DFT results

Task: estimate the HSE06 ΔSCF on r2SCAN geometries result for a defect pair of Hf replacing Y and Si replacing Y in C-type yttrium(III) oxide (charge 0, on the Y site with 6 O at 2.25 to 2.33 Å, atom: Hf with 6 O at 2.03 to 2.23 Å, part of the defect) (remark: such values missed their lab check, which had only other elements; the frozen core may make Hf's shifts 10 to 20% too large).
Answer: Hf 4f core-level shift with respect to Hf_Y in the +1 charge state -0.63 eV

Task: estimate the PBEsol ΔSCF on HSE06 geometries result for a Hf atom (bonded to 6 O at 1.98 to 2.21 Å; 2.1 Å from the defect's centre; 6.8 Å into the amorphous HfO2 from the interface) at an O vacancy (charge +2; 6.6 Å into the amorphous HfO2 from the interface) in a stack of HfO2 on Si(001) (remark: atoms' shifts narrowly missed their lab check; one small model of the interface; a final state kept from drawing electrons into an empty level; the frozen core made Hf's shifts 21% too large in test molecules).
Answer: Hf 4f core-level shift with respect to the mean binding energy in the interior of a-HfO2 without the defect 0.49 eV, Hf 4f initial-state shift with respect to the average binding energy in the interior of the amorphous HfO2 without the defect 0.48 eV and final-state shift ΔE_FS(Hf 4f) vs. the mean line inside a-HfO2 without the defect 0.01 eV

Q: What does r2SCAN ΔSCF give for a defect pair of Ca replacing Ga and Hf replacing Ga in beta-gallia (charge 0, on the Ga site with 6 O at 1.94 to 2.07 Å, atom: Hf with 6 O at 1.96 to 2.16 Å, part of the defect) (remark: such values missed their lab check, which had only other elements; the frozen core may make Hf's shifts 10 to 20% too large)?
A: The Hf 4f core-level shift with respect to Hf_Ga in the +1 charge state is -0.62 eV, the initial-state Hf 4f binding-energy shift with respect to the Hf_Ga defect with charge +1 is -0.63 eV and the final-state screening term in ΔE_B(Hf 4f) relative to Hf_Ga(q = +1) is 0.01 eV.

Task: estimate the PBEsol ΔSCF on HSE06 geometries result for a Hf atom (bonded to 7 O at 1.99 to 2.38 Å; 1.9 Å from the defect's centre; 5.1 Å into the amorphous HfO2 from the SiO2/HfO2 interface nearest the channel's lower face) at an O vacancy (charge +2; 4.8 Å into the amorphous HfO2 from the SiO2/HfO2 interface nearest the channel's upper face) in a stack of HfO2 on Si(110) with an interfacial SiO2 layer (remark: atoms' shifts narrowly missed their lab check; one small model of the interface; includes a wider rearrangement of the stack; without the defect, a final state kept from drawing electrons into an empty level; a final state kept from drawing electrons into an empty level; the frozen core made Hf's shifts 21% too large in test molecules).
Answer: Hf 4f core-level shift (CLS) referenced to the same atom in the defect-free cell 0.41 eV, Hf 4f chemical shift due to initial-state effects, relative to the same atom in the defect-free system 0.52 eV and final-state term of ΔE_B(Hf 4f) relative to the same atom in the defect-free model -0.11 eV

Q: What does HSE06 ΔSCF give for a Hf atom (bonded to 7 O at 1.99 to 2.43 Å; 2.7 Å from the defect's centre; 1.0 Å into the amorphous HfO2 from the interface) at interstitial H (charge +1; 0.7 Å into the amorphous HfO2 from the interface) in a stack of bilayer of a-HfO2 on top of a-Al2O3 (remark: atoms' shifts narrowly missed their lab check; one small model of the interface; includes a wider rearrangement of the stack; the frozen core made Hf's shifts 21% too large in test molecules)?
A: The Hf 4f core-level shift with respect to the mean binding energy in the interior of a-HfO2 without the defect is 0.73 eV.

Task: estimate the r2SCAN ΔSCF result for a defect pair of F replacing O and Hf replacing Al in sapphire (aluminium oxide) (charge 0, atom: Hf with 5 O at 2.05 to 2.13 Å, 1 F at 2.17 Å and 1 Al at 2.62 Å, part of the defect) (remark: such values missed their lab check, which had only other elements; the frozen core may make Hf's shifts 10 to 20% too large).
Answer: Hf 4f core-level shift with respect to Hf_Al in the +1 charge state -2.55 eV, initial-state Hf 4f binding-energy shift with respect to the Hf_Al defect with charge +1 -2.08 eV and final-state screening term in ΔE_B(Hf 4f) relative to Hf_Al(q = +1) -0.47 eV

Q: What does PBEsol ΔSCF on HSE06 geometries give for a Hf atom (bonded to 5 O at 1.90 to 2.12 Å; 2.2 Å from the defect's centre; 1.6 Å into the amorphous HfO2 from the interface) at an O vacancy (charge +2; 0.5 Å into the amorphous In3GaZn2O8 from the interface) in a stack of amorphous HfO2 on amorphous In3GaZn2O8 (remark: atoms' shifts narrowly missed their lab check; one small model of the interface; includes a wider rearrangement of the stack; the frozen core made Hf's shifts 21% too large in test molecules)?
A: The Hf 4f core-level shift (CLS) referenced to the same atom in the defect-free cell is 0.52 eV, the Hf 4f chemical shift due to initial-state effects, relative to the same atom in the defect-free system is 0.50 eV and the final-state term of ΔE_B(Hf 4f) relative to the same atom in the defect-free model is 0.02 eV.

Task: estimate the HSE06 ΔSCF on r2SCAN geometries result for a defect pair of Al replacing In and Hf replacing In in bixbyite indium sesquioxide [Ia-3] (charge +1, on the In site with 6 O at 2.18 Å and the In site with 6 O at 2.13 to 2.23 Å, atom: Hf with 6 O at 2.05 to 2.18 Å, part of the defect) (remark: such values missed their lab check, which had only other elements; the frozen core may make Hf's shifts 10 to 20% too large).
Answer: Hf 4f core-level shift with respect to Hf_In in the +1 charge state -0.02 eV

Task: estimate the PBEsol ΔSCF on r2SCAN geometries result for Hf on Si's site next to a vacancy of O in α-quartz SiO2 [P3221] (charge +2, atom: Hf with 6 O at 1.88 to 2.59 Å, part of the defect) (remark: such values missed their lab check, which had only other elements; an unsure alignment; the frozen core may make Hf's shifts 10 to 20% too large).
Answer: Hf 4f core-level shift with respect to Hf_Si in the 0 charge state 1.98 eV

Q: What does r2SCAN ΔSCF give for a Hf atom (bonded to 6 O at 1.96 to 2.61 Å; 2.8 Å from the defect's centre; 2.8 Å into the monoclinic HfO2(010) from the electrode's outer plane) at an O vacancy (3.9 Å into the monoclinic HfO2(010) from the electrode's outer plane) in a stack of monoclinic HfO2(010) between W(110) electrodes with 5.6 more O per nm² (remark: atoms' shifts narrowly missed their lab check; one small model of the interface; includes a wider rearrangement of the stack; without the defect, a final state screened by an electron from the metal, up to 1 eV under the poorly screened one; a final state screened by an electron from the metal, up to 1 eV under the poorly screened one; the frozen core made Hf's shifts 21% too large in test molecules)?
A: The Hf 4f core-level shift (CLS) referenced to the same atom in the defect-free cell is -1.07 eV.

Task: estimate the HSE06 ΔSCF result for a Hf atom (bonded to 5 O at 1.98 to 2.05 Å; 2.9 Å from the defect's centre; 1.2 Å into the amorphous HfO2 from the interface) at an O vacancy with added 2 H (charge +4; 1.0 Å into the amorphous InGaZn4O7 from the interface) in a stack of bilayer of a-HfO2 on top of a-InGaZn4O7 (remark: atoms' shifts narrowly missed their lab check; one small model of the interface; includes a wider rearrangement of the stack; the passivant doesn't stay bonded at the defect; the frozen core made Hf's shifts 21% too large in test molecules).
Answer: Hf 4f core-level shift with respect to the mean binding energy in the interior of a-HfO2 without the defect 0.23 eV

Q: What does HSE06 ΔSCF on r2SCAN geometries give for a defect pair of Hf replacing Zr and Y replacing Zr in monoclinic zirconium oxide [P2_1/c] (charge -1, atom: Hf with 7 O at 2.06 to 2.23 Å, part of the defect) (remark: such values missed their lab check, which had only other elements; the frozen core may make Hf's shifts 10 to 20% too large)?
A: The Hf 4f core-level shift with respect to Hf_Zr in the 0 charge state is -0.17 eV.

Q: What does r2SCAN ΔSCF give for a defect pair of N replacing O and Ti replacing Hf in hafnium zirconate [Pc] (polar orthorhombic phase, Hf and Zr in alternate (001) planes, charge -1, on the O site with 2 Hf at 2.12 to 2.24 Å and 2 Zr at 2.15 to 2.26 Å, atom: Hf with 6 O at 2.08 to 2.27 Å and 1 N at 2.23 Å, 2.2 Å from the defect) (remark: such values missed their lab check, which had only other elements; the frozen core may make Hf's shifts 10 to 20% too large)?
A: The Hf 4f core-level binding energy shift from the defect-free crystal is -0.44 eV, the initial-state component of the hafnium 4f XPS chemical shift, referenced to the defect-free host is -0.36 eV and the core-hole screening component of the hafnium 4f XPS chemical shift vs. the defect-free crystal is -0.08 eV.

Q: What does HSE06 ΔSCF on r2SCAN geometries give for a defect pair of Al replacing La and Hf replacing La in A-lanthanum(III) oxide (charge +1, atom: Hf with 6 O at 2.10 to 2.19 Å, part of the defect) (remark: such values missed their lab check, which had only other elements; the frozen core may make Hf's shifts 10 to 20% too large)?
A: The Hf 4f core-level shift with respect to Hf_La in the +1 charge state is 0.03 eV.

Q: What does HSE06 ΔSCF give for a Hf atom (bonded to 5 O at 2.01 to 2.19 Å and 1 F at 2.11 Å; bonded to the added F; 5.7 Å into the amorphous HfO2 from the other interface) at an O vacancy with added F (charge +1; 5.5 Å into the amorphous HfO2 from the interface) in a stack of amorphous HfO2 on amorphous In2O3 (remark: atoms' shifts narrowly missed their lab check; one small model of the interface; the frozen core made Hf's shifts 21% too large in test molecules)?
A: The Hf 4f core-level shift with respect to the mean binding energy in the interior of a-HfO2 without the defect is 0.53 eV.

Q: What does HSE06 ΔSCF give for a Hf atom (bonded to 6 O at 1.94 to 2.59 Å and 1 Si at 2.96 Å; 2.0 Å from the defect's centre; 1.3 Å into the orthorhombic Hf0.5Zr0.5O2 from the interface) at an O vacancy (charge 0; 0.4 Å into the orthorhombic Hf0.5Zr0.5O2 from the interface) in a stack of orthorhombic Hf0.5Zr0.5O2(100) slab supported on non-crystalline SiO2 (remark: atoms' shifts narrowly missed their lab check; one small model of the interface; the alloy is an ordered stand-in; the frozen core made Hf's shifts 21% too large in test molecules)?
A: The Hf 4f core-level shift (CLS) referenced to the same atom in the defect-free cell is -0.22 eV.